DFT results

Compound & System & Method & TS distance between the As and Ge atoms that become bonded [Å] & TS distance between the H and Ge atoms that become bonded [Å] & d(As–H) at the TS (bond cleaved) [Å] & ν_i(TS), lower bound [cm⁻¹] \\
\hline
otherwise H-passivated Si(001)-2×1 surface with rebonded SB steps & reaction AsH3(g) → AsH2* + H* (dissociative adsorption) at two neighbouring rebonded atoms at a step's foot (bare Ge and bare Ge), cell cross-section 4.73 nm² parallel to the surface & r2SCAN+rVV10 & 2.45 & 2.10 & 1.65 & 358 \\
otherwise Cl-saturated Ge(001)(2×1) & reaction AsH3(g) → AsH2* + H* (dissociative adsorption) at the two atoms of one dimer (bare Ge and bare Ge), cell cross-section 2.56 nm² parallel to the surface & r2SCAN+rVV10 & 2.45 & 1.97 & 1.72 & 868 \\